Simulation summary

formula; space group; system; theory; remark; result
wurtzite GaN; P63mc; Mn on Ga's site next to P on N's site, charge 0, spin 2, about C3v symmetry; PBEsol on HSE06 geometries; -; "total net spin on gallium atoms 0.16 electrons; total net spin on manganese atoms 3.54 electrons; total net spin on nitrogen atoms 0.38 electrons; total net spin on phosphorus atoms -0.08 electrons"
zinc blende gallium monophosphide; F-43m; antisite Ga on the P sublattice (GaP), defect charge 0, total spin 1, approximate point group C3v; r2SCAN on HSE06 geometries; the ground state is unsure; "total net spin on gallium atoms 1.26 electrons; total net spin on phosphorus atoms 0.74 electrons"
β-gallium sesquioxide; -; N–S complex (NO–SO), 0 charge state, spin-1/2, at O sites with 3 and 3 Ga neighbors at average distances of 1.91 and 1.87 Å respectively, near-C1 symmetry; HSE; this charge is never the stable one; "total net spin on gallium atoms -0.01 electrons; total net spin on nitrogen atoms 0.87 electrons; total net spin on oxygen atoms 0.12 electrons; total net spin on sulfur atoms 0.02 electrons"